Computed values

MACE-MPA-0+D3(BJ) (machine-learned potential) gives a neutral missing antimony atom (v_{Sb}) (site 2 of 2) in monoclinic Bi2Sb2Se3Te3 (Cm) (30-atom cell, from the pure elements) a formation energy of 1.44 eV.